First-principles data

Compound; System; Theory; Vacuum work function [eV]
TiNiSi-type MnNiSi; (101) face; r²SCAN; 4.3